Crystal, Symmetry, System, Method, Result, experiment
AlGeNa, "F-43m, no. 216", -, r2SCAN, Voigt–Reuss–Hill shear modulus 36.84 GPa; Hill-averaged Young's modulus 89.01 GPa; C11 114.3 GPa; C12 19.09 GPa; C44 31.00 GPa, -
AlP, P63mc, on the lattice of AlAs, PBEsol, lowest ω_opt(Γ) (< 0 if imaginary) 113.6 cm-1; ⟨ε_∞⟩ 8.649, "unstrained AlP (zinc-blende, F-43m): electronic permittivity = 7.5"